Computed values

| Crystal | Space group | System | Theory | Remark | Result |
|---|---|---|---|---|---|
| Y2TiAlC | P4/mmm | - | DFT-r2SCAN | - | density of states within about 0.4 eV of the Fermi level 0.713 states/eV per atom |
| Pb4Hg2Se4TeS | Cm | - | DFT-PBEsol | - | calculated band gap 0.00 eV |
| MgY₂B₆ | P6/mmm, hexagonal | - | r2SCAN+SOC | - | energy of formation -0.46 eV/atom |
| Ta₂WSiC₄ | P3m1, trigonal | +1.6% biaxial strain in the (0001) plane | HSEsol | - | density of states within about 0.2 eV of the Fermi level 0.388 states/eV per atom; energy relative to the unstrained cell 6.659 meV/atom; mean in-plane stress, positive in tension 5.241 GPa |
| ThCr2Si2-type SrCo₂Si₂ | I4/mmm, tetragonal | -0.5% biaxial strain in the (001) plane | DFT-PBEsol | - | calculated band gap 0.00 eV |
| HfScB₄ | P6/mmm, hexagonal | - | revTPSS | - | energy of formation -1.03 eV/atom |
| SrHfV₂O₈ | C2/m, monoclinic | - | rSCAN | doubtful: it includes the strain energy of another functional's geometry | energy of formation -3.14 eV/atom |
| Li₂ZnSiS₄ | I-4, tetragonal | - | mBEEF | - | calculated smallest direct gap 4.394 eV |